Calculations on a complex of Si replacing Al and Cl replacing O (Si_Al–Cl_O) in alpha-Al₂O₃ (R3̄c, No. 167) (charge +1, spin 1/2, about C1 symmetry, nucleus: O with 1 Si at 1.73 Å and 3 Al at 1.87 to 2.18 Å, 1.73 Å from the atom with the most spin) with HSE06 hybrid DFT (remark: this charge is never the stable one) yield an a_iso(¹⁷O) of -71.6 MHz, an anisotropic ¹⁷O hyperfine coupling constant b (A∥ = a + 2b) of -7.35 MHz, a ¹⁷O CQ of -3.35 MHz, an asymmetry parameter η of 0.74, a Voronoi atomic spin population ρ of 0.048 electrons and a net s-electron spin within the atom's projector augmented-wave sphere of 0.007 electrons.
With DD-PBE0 on HSE06 geometries, we obtain for a complex of a F interstitial defect and Nb replacing Zr (Fᵢ–Nb_Zr) in baddeleyite (ZrO₂) (charge -2, spin 1, about C1 symmetry, nucleus: O with 3 Zr at 2.15 to 2.26 Å and 1 Nb at 2.18 Å, 2.18 Å from the atom with the most spin) an a_iso(¹⁷O) of 0.90 MHz, an anisotropic ¹⁷O hyperfine coupling constant b (A∥ = a + 2b) of 2.08 MHz, a ¹⁷O CQ of 0.98 MHz and a Voronoi atomic spin population ρ of 0.065 electrons.